First-principles data

## thermal ALD Ru on Ru(0001), pulse sequence Ru(CH2CHCHCH2)(CO)3 → CH3CH2I → H2, doses: 10 Pa for 2 s then 100 Pa for 10 s then 100 Pa for 10 s, with 5 s purges
a mean-field microkinetic model on optB88-vdW//rev-vdW-DF2 (worse than guessing on published processes) results
remark: this model missed its lab check; the precursor already loosens a ligand as it lands; the model has no sink for the precursor's carbon, so any that stays limits growth; self-limited growth, with solid C favoured
net Ru loading per cycle at T = 400 °C: 2.2 atoms/nm²